We ran HSE06 + Boltzmann transport with a constant mean free path on LiCo₆Ge₆ (P6/mmm, hexagonal) (r2SCAN structure) (remark: not checked against measurements) and found that its three-axis average of the transverse orbital MR at a field-mean free path product of 100 T nm is 2.8 %, its three-axis average of the transverse orbital MR at a field-mean free path product of 1000 T nm is 45 %, its longitudinal orbital magnetoresistance Δρ/ρ at Bℓ = 100 T nm, averaged over three axes is 1.7 % and its longitudinal orbital magnetoresistance Δρ/ρ at Bℓ = 1000 T nm, averaged over three axes is 28 %.
We ran LAK + Boltzmann transport with a constant mean free path on CsC₈ (cesium graphite) (P6/mmm, hexagonal) (r2SCAN structure) (remark: not checked against measurements) and found that its three-axis average of the transverse orbital MR at a field-mean free path product of 100 T nm is 0.65 %, its three-axis average of the transverse orbital MR at a field-mean free path product of 1000 T nm is 29 %, its longitudinal orbital magnetoresistance Δρ/ρ at Bℓ = 100 T nm, averaged over three axes is 0.64 % and its longitudinal orbital magnetoresistance Δρ/ρ at Bℓ = 1000 T nm, averaged over three axes is 17 %.
When Pt₅CdAs (P4/mmm, tetragonal) (r2SCAN structure) is calculated with LAK + Boltzmann transport with a constant mean free path (remark: not checked against measurements), the three-axis average of the transverse orbital MR at a field-mean free path product of 100 T nm is 1.9 %, the three-axis average of the transverse orbital MR at a field-mean free path product of 1000 T nm is 39 %, the longitudinal orbital magnetoresistance Δρ/ρ at Bℓ = 100 T nm, averaged over three axes is 0.75 % and the longitudinal orbital magnetoresistance Δρ/ρ at Bℓ = 1000 T nm, averaged over three axes is 14 %.
We ran r2SCAN + spin-orbit coupling + Boltzmann transport with a constant mean free path on LuPtP (P6̄m2, hexagonal) (r2SCAN structure) (remark: not checked against measurements; the lattice has imaginary phonons at 295 K in one or more functionals) and found that its three-axis average of the transverse orbital MR at a field-mean free path product of 100 T nm is 0.87 %, its three-axis average of the transverse orbital MR at a field-mean free path product of 1000 T nm is 16 %, its longitudinal orbital magnetoresistance Δρ/ρ at Bℓ = 100 T nm, averaged over three axes is 0.091 % and its longitudinal orbital magnetoresistance Δρ/ρ at Bℓ = 1000 T nm, averaged over three axes is 3.0 %.
We ran r2SCAN + Boltzmann transport with a constant mean free path on antiperovskite Sc₃InC (Pm3̄m, cubic) (r2SCAN structure) (remark: not checked against measurements; its Fermi surface is small, so slight doping could change this greatly) and found that its three-axis average of the transverse orbital MR at a field-mean free path product of 100 T nm is 5.2 %, its three-axis average of the transverse orbital MR at a field-mean free path product of 1000 T nm is 190 %, its longitudinal orbital magnetoresistance Δρ/ρ at Bℓ = 100 T nm, averaged over three axes is 1.3 % and its longitudinal orbital magnetoresistance Δρ/ρ at Bℓ = 1000 T nm, averaged over three axes is 12 %.
We ran r2SCAN + spin-orbit coupling + Boltzmann transport with a constant mean free path on SrPdGa3 (Cmcm) (r2SCAN structure, axes c < a < b) (remark: not checked against measurements) and found that its three-axis average of the transverse orbital MR at a field-mean free path product of 100 T nm is 3.0 %, its three-axis average of the transverse orbital MR at a field-mean free path product of 1000 T nm is 56 %, its longitudinal orbital magnetoresistance Δρ/ρ at Bℓ = 100 T nm, averaged over three axes is 1.3 % and its longitudinal orbital magnetoresistance Δρ/ρ at Bℓ = 1000 T nm, averaged over three axes is 23 %.
When rock-salt scandium monoselenide (Fm3̄m, cubic) (r2SCAN structure) is calculated with LAK + Boltzmann transport with a constant mean free path (remark: not checked against measurements; the lattice has imaginary phonons at 295 K in one or more functionals), the three-axis average of the transverse orbital MR at a field-mean free path product of 100 T nm is 0.68 %, the three-axis average of the transverse orbital MR at a field-mean free path product of 1000 T nm is 12 %, the longitudinal orbital magnetoresistance Δρ/ρ at Bℓ = 100 T nm, averaged over three axes is 0.43 % and the longitudinal orbital magnetoresistance Δρ/ρ at Bℓ = 1000 T nm, averaged over three axes is 3.4 %.
When LaAl₄ (I4/mmm, tetragonal) (r2SCAN structure) is calculated with LAK + Boltzmann transport with a constant mean free path (remark: not checked against measurements), the three-axis average of the transverse orbital MR at a field-mean free path product of 100 T nm is 1.6 %, the three-axis average of the transverse orbital MR at a field-mean free path product of 1000 T nm is 37 %, the longitudinal orbital magnetoresistance Δρ/ρ at Bℓ = 100 T nm, averaged over three axes is 0.69 % and the longitudinal orbital magnetoresistance Δρ/ρ at Bℓ = 1000 T nm, averaged over three axes is 14 %.
We ran r2SCAN + spin-orbit coupling + Boltzmann transport with a constant mean free path on BaRh₂P₂ (I4/mmm, tetragonal) (r2SCAN structure) (remark: not checked against measurements) and found that its three-axis average of the transverse orbital MR at a field-mean free path product of 100 T nm is 0.76 %, its three-axis average of the transverse orbital MR at a field-mean free path product of 1000 T nm is 31 %, its longitudinal orbital magnetoresistance Δρ/ρ at Bℓ = 100 T nm, averaged over three axes is 0.32 % and its longitudinal orbital magnetoresistance Δρ/ρ at Bℓ = 1000 T nm, averaged over three axes is 12 %.
We ran r2SCAN + Boltzmann transport with a constant mean free path on YPd₂O₄ (I4₁/a, tetragonal) (r2SCAN structure) (remark: not checked against measurements) and found that its three-axis average of the transverse orbital MR at a field-mean free path product of 100 T nm is 1.1 %, its three-axis average of the transverse orbital MR at a field-mean free path product of 1000 T nm is 30 %, its longitudinal orbital magnetoresistance Δρ/ρ at Bℓ = 100 T nm, averaged over three axes is 0.67 % and its longitudinal orbital magnetoresistance Δρ/ρ at Bℓ = 1000 T nm, averaged over three axes is 15 %.
When LuOsB₂ (Pnma, orthorhombic) (r2SCAN structure, axes b < a < c) is calculated with LAK + Boltzmann transport with a constant mean free path (remark: not checked against measurements), the three-axis average of the transverse orbital MR at a field-mean free path product of 100 T nm is 1.9 %, the three-axis average of the transverse orbital MR at a field-mean free path product of 1000 T nm is 54 %, the longitudinal orbital magnetoresistance Δρ/ρ at Bℓ = 100 T nm, averaged over three axes is 1.1 % and the longitudinal orbital magnetoresistance Δρ/ρ at Bℓ = 1000 T nm, averaged over three axes is 18 %.
When B2 CaHg (r2SCAN structure) is calculated with LAK + Boltzmann transport with a constant mean free path (remark: not checked against measurements), the three-axis average of the transverse orbital MR at a field-mean free path product of 100 T nm is 1.5 %, the three-axis average of the transverse orbital MR at a field-mean free path product of 1000 T nm is 29 %, the longitudinal orbital magnetoresistance Δρ/ρ at Bℓ = 100 T nm, averaged over three axes is 0.28 % and the longitudinal orbital magnetoresistance Δρ/ρ at Bℓ = 1000 T nm, averaged over three axes is 4.4 %.
When ZrPdGe (Pnma) (r2SCAN structure, axes b < a < c) is calculated with PBEsol + Boltzmann transport with a constant mean free path (remark: not checked against measurements; its Fermi surface is small, so slight doping could change this greatly), the three-axis average of the transverse orbital MR at a field-mean free path product of 100 T nm is 4.7 %, the three-axis average of the transverse orbital MR at a field-mean free path product of 1000 T nm is 150 %, the longitudinal orbital magnetoresistance Δρ/ρ at Bℓ = 100 T nm, averaged over three axes is 0.89 % and the longitudinal orbital magnetoresistance Δρ/ρ at Bℓ = 1000 T nm, averaged over three axes is 14 %.
When Cu2HfIn (Fm-3m) (r2SCAN structure) is calculated with LAK + Boltzmann transport with a constant mean free path (remark: not checked against measurements), the three-axis average of the transverse orbital MR at a field-mean free path product of 100 T nm is 0.21 %, the three-axis average of the transverse orbital MR at a field-mean free path product of 1000 T nm is 11 %, the longitudinal orbital magnetoresistance Δρ/ρ at Bℓ = 100 T nm, averaged over three axes is 0.28 % and the longitudinal orbital magnetoresistance Δρ/ρ at Bℓ = 1000 T nm, averaged over three axes is 13 %.
We ran r2SCAN + Boltzmann transport with a constant mean free path on La₃RuI₃ (P2₁/m, monoclinic) (r2SCAN structure, axes b < a < c) (remark: not checked against measurements; without dispersion, so weakly bound layers or chains may lie too far apart; its Fermi surface is small, so slight doping could change this greatly; it has a gap, or nearly one, in some functional, so may be no metal) and found that its three-axis average of the transverse orbital MR at a field-mean free path product of 100 T nm is 7.0 %, its three-axis average of the transverse orbital MR at a field-mean free path product of 1000 T nm is 140 %, its longitudinal orbital magnetoresistance Δρ/ρ at Bℓ = 100 T nm, averaged over three axes is 4.3 % and its longitudinal orbital magnetoresistance Δρ/ρ at Bℓ = 1000 T nm, averaged over three axes is 33 %.
When Sr3In4Pb (Cmcm) (r2SCAN structure, axes a < b < c) is calculated with HSE06 + Boltzmann transport with a constant mean free path (remark: not checked against measurements), the three-axis average of the transverse orbital MR at a field-mean free path product of 100 T nm is 3.7 %, the three-axis average of the transverse orbital MR at a field-mean free path product of 1000 T nm is 110 %, the longitudinal orbital magnetoresistance Δρ/ρ at Bℓ = 100 T nm, averaged over three axes is 1.0 % and the longitudinal orbital magnetoresistance Δρ/ρ at Bℓ = 1000 T nm, averaged over three axes is 13 %.
We ran r2SCAN + Boltzmann transport with a constant mean free path on Pt₃Tl₂ (P6₃/mmc, hexagonal) (r2SCAN structure) (remark: not checked against measurements) and found that its three-axis average of the transverse orbital MR at a field-mean free path product of 100 T nm is 2.6 %, its three-axis average of the transverse orbital MR at a field-mean free path product of 1000 T nm is 87 %, its longitudinal orbital magnetoresistance Δρ/ρ at Bℓ = 100 T nm, averaged over three axes is 0.60 % and its longitudinal orbital magnetoresistance Δρ/ρ at Bℓ = 1000 T nm, averaged over three axes is 11 %.
We ran HSE06 + Boltzmann transport with a constant mean free path on Zr7As4 (C2/m) (r2SCAN structure, axes b < c < a) (remark: not checked against measurements) and found that its three-axis average of the transverse orbital MR at a field-mean free path product of 100 T nm is 4.0 %, its three-axis average of the transverse orbital MR at a field-mean free path product of 1000 T nm is 88 %, its longitudinal orbital magnetoresistance Δρ/ρ at Bℓ = 100 T nm, averaged over three axes is 2.2 % and its longitudinal orbital magnetoresistance Δρ/ρ at Bℓ = 1000 T nm, averaged over three axes is 41 %.
We ran r2SCAN + Boltzmann transport with a constant mean free path on Ca7Ni4Sn13 (P4/m) (r2SCAN structure) (remark: not checked against measurements) and found that its three-axis average of the transverse orbital MR at a field-mean free path product of 100 T nm is 4.1 %, its three-axis average of the transverse orbital MR at a field-mean free path product of 1000 T nm is 84 %, its longitudinal orbital magnetoresistance Δρ/ρ at Bℓ = 100 T nm, averaged over three axes is 2.0 % and its longitudinal orbital magnetoresistance Δρ/ρ at Bℓ = 1000 T nm, averaged over three axes is 22 %.
When YPd₂Si₂ (I4/mmm, tetragonal) (r2SCAN structure) is calculated with r2SCAN + spin-orbit coupling + Boltzmann transport with a constant mean free path (remark: not checked against measurements), the three-axis average of the transverse orbital MR at a field-mean free path product of 100 T nm is 0.67 %, the three-axis average of the transverse orbital MR at a field-mean free path product of 1000 T nm is 23 %, the longitudinal orbital magnetoresistance Δρ/ρ at Bℓ = 100 T nm, averaged over three axes is 0.25 % and the longitudinal orbital magnetoresistance Δρ/ρ at Bℓ = 1000 T nm, averaged over three axes is 11 %.
We ran r2SCAN + spin-orbit coupling + Boltzmann transport with a constant mean free path on Lu₂Ni₁₂As₇ (P6̄, hexagonal) (r2SCAN structure) (remark: not checked against measurements) and found that its three-axis average of the transverse orbital MR at a field-mean free path product of 100 T nm is 2.6 %, its three-axis average of the transverse orbital MR at a field-mean free path product of 1000 T nm is 83 %, its longitudinal orbital magnetoresistance Δρ/ρ at Bℓ = 100 T nm, averaged over three axes is 1.3 % and its longitudinal orbital magnetoresistance Δρ/ρ at Bℓ = 1000 T nm, averaged over three axes is 25 %.
We ran PBEsol + Boltzmann transport with a constant mean free path on CaZnSi (P6₃/mmc, hexagonal) (r2SCAN structure) (remark: not checked against measurements) and found that its three-axis average of the transverse orbital MR at a field-mean free path product of 100 T nm is 1.4 %, its three-axis average of the transverse orbital MR at a field-mean free path product of 1000 T nm is 81 %, its longitudinal orbital magnetoresistance Δρ/ρ at Bℓ = 100 T nm, averaged over three axes is 0.23 % and its longitudinal orbital magnetoresistance Δρ/ρ at Bℓ = 1000 T nm, averaged over three axes is 4.8 %.
When LaMgRh (Pnma, orthorhombic) (r2SCAN structure, axes b < a < c) is calculated with r2SCAN + spin-orbit coupling + Boltzmann transport with a constant mean free path (remark: not checked against measurements), the three-axis average of the transverse orbital MR at a field-mean free path product of 100 T nm is 4.4 %, the three-axis average of the transverse orbital MR at a field-mean free path product of 1000 T nm is 80 %, the longitudinal orbital magnetoresistance Δρ/ρ at Bℓ = 100 T nm, averaged over three axes is 1.5 % and the longitudinal orbital magnetoresistance Δρ/ρ at Bℓ = 1000 T nm, averaged over three axes is 18 %.
When half-Heusler ZrNiBi (r2SCAN structure) is calculated with PBEsol + Boltzmann transport with a constant mean free path (remark: not checked against measurements), the three-axis average of the transverse orbital MR at a field-mean free path product of 100 T nm is 0.78 %, the three-axis average of the transverse orbital MR at a field-mean free path product of 1000 T nm is 15 %, the longitudinal orbital magnetoresistance Δρ/ρ at Bℓ = 100 T nm, averaged over three axes is 0.47 % and the longitudinal orbital magnetoresistance Δρ/ρ at Bℓ = 1000 T nm, averaged over three axes is 4.5 %.